Q: What does ωB97M-V//r2SCAN+rVV10 give for AlMe3 adsorbed on α-cristobalite SiO2(101) with 4.9 OCH3 per nm² (adsorbed without dissociation, 0.61/nm²) (remark: not checked against measurements; counts from the monomer, though the vapour can be largely dimers; at best metastable, as a reacted form is lower in r2SCAN+rVV10)?
A: The adsorption energy (negative if bound) is -1.09 eV.

Q: What does r2SCAN+rVV10//rev-vdW-DF2 give for C<sub>2</sub>H<sub>4</sub> adsorbed on Ir(111) with a precoverage of 3.9 CH<sub>3</sub>C nm⁻² (surface cell area 1.03 nm²) (remark: the same calculation in rev-vdW-DF2 missed its lab check on clean surfaces)?
A: The adsorption energy (negative if bound) is -1.35 eV and the change in adsorption energy from the clean surface (positive if weaker) is 0.25 eV.

Q: What does rev-vdW-DF2 give for CO adsorbed on bare Ta(110) (coverage 0.81 per nm², intact) (remark: the same calculation in r2SCAN+rVV10 missed its lab check)?
A: The adsorption energy (negative if bound) is -2.90 eV.

Q: What does RPBE-D3//r2SCAN+rVV10 give for Ru(EtCp)2 adsorbed on hydroxylated rutile SnO2(110), with 4.7 terminal OH and 4.7 bridging OH per nm² (coverage 0.78 per nm², intact) (remark: not checked against measurements; the gap nearly closes, so it's sensitive to the cell and method; depends on the slab's thickness)?
A: The adsorption energy (negative if bound) is -0.82 eV.

Task: estimate the vdW-DF2 result for OH on θ-TaN(0001) with a full NH layer in place of the next N layer (adsorbed without dissociation, 1.12/nm²) (remark: not checked against measurements; an idealized termination; at best metastable, as a reacted form is lower in r2SCAN+rVV10; a bond of the surface opens).
Answer: adsorption energy (negative if bound) -2.57 eV

Q: What does optB88-vdW//rev-vdW-DF2 give for Ru(acac)2(CO)2 adsorbed on Ru/Si-terminated CsCl-type RuSi(110) (acac: acetylacetonate) (remark: the same calculation in rev-vdW-DF2 missed its lab check)?
A: The adsorption energy (negative if bound) is -1.07 eV and the formation energy (against Ru(s), CH4(g), H2O(g) and H2(g)) is 12.71 eV.

Q: What does RPBE-D3//r2SCAN+rVV10 give for pyridine adsorbed on hydroxylated monoclinic HfO2(001), with 7.6 bridging OH per nm² (coverage 0.95 per nm², intact) (remark: not checked against measurements)?
A: The adsorption energy (negative if bound) is -0.82 eV.

Task: estimate the r2SCAN+rVV10 result for BuOH adsorbed on amorphous Al2O3 with 7.2 OH per nm² (adsorbed without dissociation, 0.90/nm²) (remark: not checked against measurements; one small patch, and a learned potential made the glass; the surface is metastable, as it has a lower form).
Answer: adsorption energy (negative if bound) -1.32 eV

Task: estimate the r2SCAN+rVV10//rev-vdW-DF2 result for HN(CH3)2 adsorbed on Ru(10-11) (remark: the same calculation in rev-vdW-DF2 missed its lab check).
Answer: adsorption energy (negative if bound) -1.69 eV and formation energy (against CH4(g), NH3(g) and H2(g)) 0.43 eV

Q: What does RPBE-D3//r2SCAN+rVV10 give for ZnEt2 adsorbed on AlN(0001), with NH2 on three in four of the top Al atoms and NH3 on the rest (coverage 1.00 per nm², intact) (remark: not checked against measurements; the slab has an unscreened polarization field)?
A: The adsorption energy (negative if bound) is -0.64 eV.

Q: What does optB88-vdW//rev-vdW-DF2 give for MoCp(CO)2(NO) adsorbed on Mo(110) precovered with 11.4 H per nm² (surface cell area 1.75 nm²) (remark: the same calculation in rev-vdW-DF2 missed its lab check on clean surfaces; an adsorbed state may be short-lived)?
A: The adsorption energy (negative if bound) is -5.11 eV.

Q: What does CCSD(T)-corrected RPA+rSE//r2SCAN+rVV10 give for CH4 adsorbed on bare Si(100), with buckled dimers (p(2×2)) (coverage 0.85 per nm², intact) (remark: this method missed its lab check)?
A: The adsorption energy (negative if bound) is -0.15 eV.

Q: What does r2SCAN+rVV10 give for Si2Cl6 adsorbed on fluorinated monoclinic ZrO2(-111), with 18.0 F per nm² (coverage 0.75 per nm², intact) (remark: not checked against measurements; the surface is metastable, as it has a lower form)?
A: The adsorption energy (negative if bound) is -0.54 eV.

Task: estimate the RPA+rSE@PBEsol//r2SCAN+rVV10 result for HfCl<sub>4</sub> on an isolated monolayer of WSe<sub>2</sub> (adsorbed without dissociation, 0.66/nm²) (remark: not checked against measurements).
Answer: adsorption energy (negative if bound) -0.46 eV

Task: estimate the RPBE//rev-vdW-DF2 result for WI4 adsorbed on W(110) (remark: the same calculation in rev-vdW-DF2 missed its lab check; some starts fell apart, so it may be short-lived).
Answer: adsorption energy (negative if bound) -4.80 eV and formation energy (against W(s), HI(g) and H2(g)) -5.14 eV

Task: estimate the r2SCAN+rVV10//rev-vdW-DF2 result for Cl-precovered Rh(111) (2.5 Cl per nm²) with adsorbed RhCl(PF3)2 (1.57 nm² surface supercell) (remark: the same calculation in rev-vdW-DF2 missed its lab check on clean surfaces; it may split as it lands; the slab's lower magnetic state isn't used).
Answer: adsorption energy (negative if bound) -3.70 eV and change in adsorption energy from the clean surface (positive if weaker) 0.16 eV

Q: What does ωB97M-V//r2SCAN+rVV10 give for H<sub>2</sub>S adsorbate on 4H-SiC(0001) with a complete Si–OH termination layer (adsorbed without dissociation, 1.02/nm²) (remark: not checked against measurements; an idealized termination)?
A: The adsorption energy (negative if bound) is -0.22 eV.

Q: What does r2SCAN+rVV10 give for HfCp(NMe2)3 adsorbed on bare Si0.5Ge0.5(100), with buckled dimers (p(2×2)) (adsorbed without dissociation, 0.82/nm²) (remark: this method missed its lab check; partly dissociated, with a bond stretched by over 18%; one random arrangement of the alloy; at best metastable, as a reacted form is lower in r2SCAN+rVV10)?
A: The adsorption energy (negative if bound) is -2.23 eV.

Q: What does rev-vdW-DF2//r2SCAN+rVV10 give for BuOH adsorbed on bare Cu2O(111) (adsorbed without dissociation, 0.81/nm²)?
A: The adsorption energy (negative if bound) is -1.29 eV.

Q: What does vdW-DF2 give for Ru(acac)3 precursor on bare Co(0001) (adsorbed without dissociation, 0.68/nm²) (remark: the same calculation in r2SCAN+rVV10 missed its lab check)?
A: The adsorption energy (negative if bound) is -0.12 eV.

Q: What does optB88-vdW//rev-vdW-DF2 give for CH<sub>4</sub> adsorbed on Si-terminated MnP-type RhSi(011) (axes b < a < c) (remark: the same calculation in rev-vdW-DF2 missed its lab check)?
A: The adsorption energy (negative if bound) is -0.20 eV.

Q: What does optB88-vdW//rev-vdW-DF2 give for adsorbed CH<sub>3</sub>CCH on Si–Ti-terminated C54-TiSi<sub>2</sub>(131) (lattice constants ordered a < b < c) (remark: the same calculation in rev-vdW-DF2 missed its lab check)?
A: The adsorption energy (negative if bound) is -2.75 eV and the formation energy (against CH4(g) and H2(g)) is 2.02 eV.

Q: What does r2SCAN+rVV10//rev-vdW-DF2 give for CH3 adsorbed on Al-terminated θ-CuAl2(001) precovered with 4.1 CH3 per nm² (surface cell area 1.46 nm²) (remark: the same calculation in rev-vdW-DF2 missed its lab check on clean surfaces; the surface itself rearranges)?
A: The adsorption energy (negative if bound) is -2.33 eV and the change in adsorption energy from the clean surface (positive if weaker) is -0.23 eV.

Q: What does ωB97M-V//r2SCAN+rVV10 give for OH* on rutile TiO<sub>2</sub>(110) chlorinated with 2.6 on-top and 2.6 bridging Cl per nm² (adsorbed without dissociation, 0.87/nm²) (remark: not checked against measurements; depends on the slab's thickness; a bond of the surface opens)?
A: The adsorption energy (negative if bound) is -2.18 eV.